Computed values

IrSbTe4 (P-1) by r²SCAN+rVV10 => D_calc 7.75 g cm⁻³, signed distance to the hull of all other phases (positive above) 136 meV/atom, atomisation energy per atom 3.51 eV per atom
Ga3Co4Fe(001) surface (P4/mmm) by r2SCAN meta-GGA => surface energy σ 2.27 J m-2
CdAs2 (I4_122) by r²SCAN+rVV10 => modulus of rigidity (G) 22 GPa, Young's modulus of elasticity 57 GPa
Mo2Y2O7 (I4_1/a) by r²SCAN+U => maximum local magnetic moment 1.15 μ_B, magnetic polarization J 0.34 T, energy of the lowest non-ferromagnetic order relative to the ferromagnetic state 10 meV per magnetic atom
PtOF2 (P2_12_12) by r²SCAN+rVV10 => magnetic moment per atom 0.00 μB/atom
Bi4Al3Ta3 (Cm) by r²SCAN+rVV10 => D_calc 10.01 g cm⁻³, signed distance to the hull of all other phases (positive above) 83 meV/atom, atomisation energy per atom 4.75 eV per atom, D(EF) 0.35 per eV per atom
Fe2MnO4(110) surface (Imma) by r²SCAN+U => surface energy σ 0.98 J m-2
Fe2Zn3SiS8(001) surface (P2_1) by r2SCAN meta-GGA (remark: perhaps lowered by a distortion) => surface energy σ 0.55 J m-2